Computed values

orthorhombic Be2Ir5MgB2 (Cmmm) / DFT-PBEsol / E_f -0.4 eV per atom
tetragonal Al3ZnLiP4 (P-42m) / r²SCANh / calculated smallest direct gap 2.17 eV / crystallographic density D_x 2.73 g/cm^3 / ΔE vs. competing phases 51 meV atom⁻¹
monoclinic MnCaAs2 (P21/m) / DFT-PBE / maximum on-site magnetic moment 3.24 μ_B / μ_0M_s 0.00 T / modulus of the electron spin polarization P(E_F) 0.0 % / energy advantage of parallel spin alignment over the best alternative arrangement -218 meV per magnetic atom
monoclinic MoLiCl4 (P2/c) / r²SCAN+rVV10 / net magnetic moment μ 0.5 Bohr magnetons per atom
KAg2Bi (Cmmm) / DFT-r2SCAN / V/N 34 Å3/atom
monoclinic VPb2O3F3 (Cm) / DFT-HSE06 / calculated smallest direct gap 4.16 eV
antifluorite Na2Te / r²SCAN+rVV10 / E_f -1.1 eV per atom [observed: formation enthalpy = -349.4 kJ/mol (298 K)]
CoGeTe (P21/c) / DFT-PBE / calculated bandgap 0.1 eV [observed: CoGeTe (orthorhombic, Pbca): band gap = 0.6 eV (approximate)]
rhombohedral In3Mg (R-3m) / DFT-PBE / shear modulus 4 GPa / elastic modulus (E) 10 GPa
orthorhombic BeB2C2 (Imm2) / DFT-HSE06 / calculated smallest direct gap 1.62 eV / crystallographic density D_x 2.33 g/cm^3 / ΔE vs. competing phases 63 meV atom⁻¹
tetragonal Ir2OsFeMn6 (I41md) / DFT-r2SCAN / crystallographic density D_x 11.72 g/cm^3 / ΔE vs. competing phases 46 meV atom⁻¹ / cohesive energy of the solid 4.88 eV per atom / DOS at the Fermi level 0.49 per eV per atom
pyrite FeS2 (Pa-3) / DFT-PBE / E_f -0.5 eV per atom [observed: formation enthalpy = -171.5 kJ/mol (pyrite, 298.15 K)]
monoclinic Pb2SO4F2 (C2/m) / r²SCAN+rVV10 / net magnetic moment μ 0.0 Bohr magnetons per atom
orthorhombic AgF3 (C2221), spin polarisation off / DFT-r2SCAN / E_f -1.1 eV per atom
triclinic Fe5BaO7 (P1) / r²SCAN+U / E_f -1.8 eV per atom
MgCd2Fe3O8 (C2/m), double counting: following, kelvin: 600 / PBEsol+DMFT at 600 K, paramagnetic / PM-phase electronic gap within DMFT 1.2 eV / largest PM-state long-lived site magnetic moment along one axis calculated with DMFT 4.7 μ_B / largest DMFT instantaneous local moment m_inst along the spin quantisation axis 4.71 μ_B
hexagonal Ni9Fe3V2P7 (P-6) / DFT-r2SCAN (remark: the magnetic order is undecided) / net magnetic moment μ 0.2 Bohr magnetons per atom
monoclinic MgP2O4F4 (C2), spin polarisation off / r²SCAN+U / E_f -2.8 eV per atom
tetragonal CeB2S (P4/mmm) / DFT-PBE / crystallographic density D_x 4.88 g/cm^3 / ΔE vs. competing phases 180 meV atom⁻¹ / cohesive energy of the solid 5.95 eV per atom / DOS at the Fermi level 1.25 per eV per atom
tetragonal Pt2FeMn (P4/mmm) / DFT-r2SCAN / E_f -0.5 eV per atom
rhombohedral Ru3Rb4Cl12 (R-3m) / r²SCAN+rVV10 / net magnetic moment μ 0.0 Bohr magnetons per atom
rhombohedral LuNaTe2 (R-3m) / DFT-PBE / V/N 31 Å3/atom
monoclinic Mn2FeGeO8H (Pm) / DFT-r2SCAN / crystallographic density D_x 5.27 g/cm^3 / cohesive energy of the solid 4.85 eV per atom
orthorhombic AlFeF5 (Immm) / DFT-HSE06 / decrease in HSE06 E_g on switching to the FM configuration 0.02 eV / E_g (HSE06, FM) 4.59 eV
orthorhombic PtNa2O2 (Immm) / DFT-HSE06 / calculated smallest direct gap 3.58 eV
orthorhombic BiAgK2 (Cmcm) / DD-RSH-CAM with spin-orbit coupling / calculated bandgap 1.3 eV
rhombohedral InTlS2 (R-3m) / DFT-r2SCAN / crystallographic density D_x 6.58 g/cm^3 / ΔE vs. competing phases -33 meV atom⁻¹ / cohesive energy of the solid 3.30 eV per atom
tetragonal Ni2NaP2 (I4/mmm) / DFT-PBE / net magnetic moment μ 0.0 Bohr magnetons per atom
orthorhombic VNbK2S4 (Pmma) / r²SCAN+rVV10 / maximum on-site magnetic moment 1.38 μ_B / μ_0M_s 0.00 T / energy advantage of parallel spin alignment over the best alternative arrangement -139 meV per magnetic atom
CsMnCrBr6 (P63/mmc) / DFT-r2SCAN / maximum on-site magnetic moment 4.44 μ_B / μ_0M_s 0.33 T / energy advantage of parallel spin alignment over the best alternative arrangement 25 meV per magnetic atom
orthorhombic MoI2Cl (Cmcm) / r²SCAN+U / maximum on-site magnetic moment 2.16 μ_B / μ_0M_s 0.00 T / energy advantage of parallel spin alignment over the best alternative arrangement -93.8 meV per magnetic atom
monoclinic TaHfYO6 (C2/c) / DFT-r2SCAN / V/N 13 Å3/atom